Computed values

Task: estimate the PBE0-D3(BJ) result for the gas-phase reaction Sb(OEt)3 + NH3 → Sb(NH2)(OEt)2 + EtOH (remark: not checked against measurements).
Answer: heat of reaction at 298 K (ΔH, negative if exothermic) 31.3 kJ mol⁻¹ and reaction entropy at a temperature of 298 K and a pressure of 1 bar 30 J/(mol K)

Q: What does ωB97M(2)//PBE0-D3(BJ) give for the gas-phase reaction AlEt3 + HF → AlEt2F + C2H6?
A: The heat of reaction at 298 K (ΔH, negative if exothermic) is -204.0 kJ mol⁻¹.

Task: estimate the ωB97M-V//ωB97X-D3(BJ) result for the gas-phase reaction between GaF3 and SiH3 yielding GaF2 and SiH3F by abstraction.
Answer: heat of reaction ΔH at 298 K -125.0 kJ mol⁻¹, ΔrG(100 °C, 1 bar) -128.0 kJ mol⁻¹, ΔrG(200 °C, 1 bar) -128.6 kJ mol⁻¹, ΔrG(300 °C, 1 bar) -129.0 kJ mol⁻¹ and ΔrG(400 °C, 1 bar) -129.3 kJ mol⁻¹

Q: What does ωB97M(2)//PBE0-D3(BJ) give for the gas-phase reaction Se(NiPr2)2 → Se(NHiPr)(NiPr2) + propene (remark: not checked against measurements)?
A: The heat of reaction at 298 K (ΔH, negative if exothermic) is 60.6 kJ mol⁻¹.

Q: What does PBE0-D3(BJ)//ωB97X-D3(BJ) give for the gas-phase ligand exchange TaBr5 + AlH3 → TaHBr4 + AlH2Br (remark: not checked against measurements)?
A: The heat of reaction ΔH at 298 K is -47.5 kJ mol⁻¹.

Task: estimate the ωB97M-V//PBE0-D3(BJ) result for the gas-phase reaction TaF4(OiPr) → TaF4(OH) + propene (remark: not checked against measurements).
Answer: heat of reaction at 298 K (ΔH, negative if exothermic) 79.4 kJ mol⁻¹, reaction Gibbs free energy at 298 K and 1 bar 31 kJ mol⁻¹, reaction Gibbs free energy at 500 K and 1 bar -5 kJ mol⁻¹ and reaction Gibbs free energy at 700 K and 1 bar -41 kJ mol⁻¹

Task: estimate the optB88-vdW//PBE0-D3(BJ) result for the gas-phase reaction MoH2Cp2 → MoCp2 + H2 (remark: not checked against measurements).
Answer: ΔH_rxn at 298 K 127.6 kJ mol⁻¹

Task: estimate the ωB97M(2)//PBE0-D3(BJ) result for the gas-phase reaction TeH(iBu) → Te + isobutane (remark: not checked against measurements; spin-orbit coupling is treated only roughly).
Answer: heat of reaction at 298 K (ΔH, negative if exothermic) 72.3 kJ mol⁻¹

Task: estimate the ωB97M-V//PBE0-D3(BJ) result for the gas-phase reaction Zr(vinyl)Cl3 → ZrHCl3 + C2H2 (remark: not checked against measurements).
Answer: heat of reaction at 298 K (ΔH, negative if exothermic) 195.8 kJ mol⁻¹, reaction Gibbs free energy at 298 K and 1 bar 156 kJ mol⁻¹, reaction Gibbs free energy at 500 K and 1 bar 127 kJ mol⁻¹ and reaction Gibbs free energy at 700 K and 1 bar 98 kJ mol⁻¹

Task: estimate the PBE0-D3(BJ) result for the gas-phase reaction MoO2HBr → MoO2 + HBr (remark: not checked against measurements).
Answer: heat of reaction at 298 K (ΔH, negative if exothermic) 307.9 kJ mol⁻¹ and reaction entropy at a temperature of 298 K and a pressure of 1 bar 148 J/(mol K)

Q: What does optB88-vdW//PBE0-D3(BJ) give for the gas-phase reaction CHCF → CHC + F (remark: not checked against measurements)?
A: The ΔH_rxn at 298 K is 567.4 kJ mol⁻¹.

Q: What does ωB97M-V//ωB97X-D3(BJ) give for the protolytic elimination of HBr from NbBr5 + N2H4 to form Nb(NH2NH)Br4 in the gas phase (remark: this method missed its lab check on transition metals' reaction enthalpies)?
A: The heat of reaction ΔH at 298 K is -51.1 kJ mol⁻¹, the ΔrG(100 °C, 1 bar) is -43.1 kJ mol⁻¹, the ΔrG(200 °C, 1 bar) is -41.6 kJ mol⁻¹, the ΔrG(300 °C, 1 bar) is -40.3 kJ mol⁻¹ and the ΔrG(400 °C, 1 bar) is -39.2 kJ mol⁻¹.